DFT results

r2SCAN+rVV10 gives an isolated slab with 6 metal-atom layers built from bulk P21/c HfO2 in the (-111) orientation (bare, doped with 2 La for Hf and 1 O vacancy per 44 Å² cell, dopants in the second cation layer) (remark: not checked against measurements; includes a move of the O vacancy to the surface) a nearest oxygen vacancy–lanthanum distance of 4.69 Å and a mean change of the bond vectors well away from the dopants of 0.03 Å.